amorphous Ga-Zn oxide (Ga:Zn = 2:1), O atom (bonded to 2 Ga and 1 Zn; 3.44 Å from the defect) at an O vacancy (charge +2; the missing O was bonded to 2 Ga and 1 Zn; nearest metals Zn at 2.4 Å, Ga at 2.5 Å, Ga at 2.8 Å, Ga at 2.9 Å and Zn at 3.3 Å) by r²SCAN (remark: such values missed their lab check; a learned potential made the glass) => electric quadrupole coupling constant C_Q of the O-17 nucleus -3.94 MHz, quadrupolar asymmetry 0.66
amorphous indium gallium zinc oxide with an atomic ratio of In:Ga:Zn = 2:1:1, O atom (bonded to 3 In and 1 Zn; 3.12 Å from the defect) at interstitial H (charge +1; as a hydroxyl; nearest metals Zn at 2.5 Å, In at 2.6 Å, Zn at 2.7 Å, Ga at 2.9 Å and Zn at 2.9 Å) by LAK on r2SCAN geometries (remark: such values missed their lab check; a learned potential made the glass; includes a lasting rearrangement of the glass) => electric quadrupole coupling constant C_Q of the O-17 nucleus 2.53 MHz